DFT results

With r2SCAN+rVV10, we obtain for an inhibitor layer of (dimethylamino)trimethylsilane (bound by SiMe3(NMe2) + H* → SiC3H9* + C2H7N) on OH-terminated monoclinic HfO<sub>2</sub>(-111) (2.3 terminal and 2.3 bridging OH nm⁻²) (A = 1.31 nm² per cell) (remark: this method missed its lab check on layers' densities and losses) a coverage-dependent reaction energy per added molecule (0 to 0.8 molecules per nm²) of -1.08 eV.